First-principles data

- Ti6O (P-31m), +1% uniaxial strain along [11-20]: HSE06 (remark: without LO-TO splitting) top optical phonon 509 cm⁻¹
- AgBC4N4 (P-43m): r2SCAN (remark: without LO-TO splitting) top optical phonon 2321 cm⁻¹
- MoSi2-type Au2Al, biaxially strained by +3% in the (110) plane, cell otherwise fixed: r2SCAN (remark: without LO-TO splitting) top optical phonon 183 cm⁻¹
- HfMo5 (P4/mmm): HSE06 (remark: without LO-TO splitting) top optical phonon 288 cm⁻¹
- BC8 elemental silicon, +3% strain along the [001] axis, no transverse cell relaxation: PBEsol (remark: doubtful: differences from other cells or methods may come from unequal k-meshes, smearings or other settings; without LO-TO splitting) top optical phonon 442 cm⁻¹ [experiment: unstrained Si (diamond, Fd-3m): highest zone-centre phonon 15.56 THz (Raman spectroscopy)]
- CoRh2In (Fm-3m): PBEsol (remark: without LO-TO splitting) top optical phonon 217 cm⁻¹
- Ni3In2Ag (P6/mmm): MACE-MPA-0 (machine-learned potential) (remark: without LO-TO splitting) top optical phonon 211 cm⁻¹
- Al3AsSb2 (P3m1): r2SCAN (remark: without LO-TO splitting) top optical phonon 361 cm⁻¹
- Hg2Cd3S4Se (R3m): PET-OMat-S (machine-learned potential) (remark: without LO-TO splitting) top optical phonon 274 cm⁻¹
- Cu2SiSe3 (Cc): PBEsol (remark: without LO-TO splitting) top optical phonon 418 cm⁻¹
- MgCd2ZnO4 (R3m): r2SCAN (remark: without LO-TO splitting) top optical phonon 613 cm⁻¹
- Zn2HfO4 (zinc hafnium oxide) (C2/m), -0.5% equibiaxial strain in (010): HSE06 (remark: without LO-TO splitting) top optical phonon 747 cm⁻¹
- ScPtPdIn (F-43m): rev-vdW-DF2 (remark: without LO-TO splitting) top optical phonon 211 cm⁻¹
- CaTlSbBr2Cl4 (C2): PBEsol (remark: without LO-TO splitting) top optical phonon 237 cm⁻¹
- hafnium trisulphide (P2_1/m): LDA (remark: without LO-TO splitting) top optical phonon 489 cm⁻¹ [experiment: highest zone-centre phonon 524 cm⁻¹ (298 K, Ag mode, Raman)]
- TiMoSi2C4 (P3m1), external pressure of 16 GPa: PBEsol (remark: without LO-TO splitting) top optical phonon 833 cm⁻¹
- YAu3P (yttrium gold phosphide) (I4mm): PBEsol (remark: without LO-TO splitting) top optical phonon 352 cm⁻¹
- BaCaW2O8 (barium calcium tungsten oxide) (I-4m2): HSE06 (remark: without LO-TO splitting) top optical phonon 1002 cm⁻¹
- GeSi8C (R3m), +1.5% equibiaxial strain in (10-10): r2SCAN (remark: without LO-TO splitting) top optical phonon 719 cm⁻¹
- Ni3In (Pm-3m): PBEsol (remark: without LO-TO splitting) top optical phonon 257 cm⁻¹
- In2Ga3P2As3 (Imm2), +2% equibiaxial strain in (001): r2SCAN (remark: without LO-TO splitting) top optical phonon 337 cm⁻¹
- LaYFe2Ge2Si4 (Amm2): HSE06 (remark: without LO-TO splitting) top optical phonon 428 cm⁻¹
- MnCo4Ga3 (R-3m), -1.2% biaxial strain in the (0001) plane: r2SCAN (remark: without LO-TO splitting) top optical phonon 291 cm⁻¹
- GeSi4C4Sn (I-4), uniaxially strained by -0.75% along [001]: r2SCAN (remark: without LO-TO splitting) top optical phonon 765 cm⁻¹